DFT results

When GaAl2N3 in P3m1 (-3% biaxial strain in (0001), no Poisson relaxation) is calculated with DFT (PBE), the total energy per atom referenced to zero strain is 33.05 meV per atom and the average in-plane stress (tensile positive) is -16.61 GPa.